DFT results

Calculations on the Mg_6 cluster supported on bare rutile TiO2(110) (prior to any reaction with the substrate) with HSE06+D3(BJ)//r2SCAN+rVV10 (remark: the same calculation in r2SCAN+rVV10 missed its lab check; a larger cell may hold a lower, longer shape; rests on an intact structure that is metastable against reacting with the surface; the program warned about an electronic state; depends on the slab's thickness) yield an energy of the non-flat (heaped or upright) geometry referenced to the flat-lying geometry of -0.06 eV.
Calculations on Pt_6/(2×1)-O/W(110) (θ_O = 0.5 ML, O at 3-fold hollow sites) (prior to any reaction with the substrate) with PBEsol (remark: the same calculation in r2SCAN+rVV10 missed its lab check; a larger cell may hold a lower, longer shape; rests on an intact structure that is metastable against reacting with the surface; the flat form isn't level) yield an energy of the non-flat (heaped or upright) geometry referenced to the flat-lying geometry of -0.04 eV.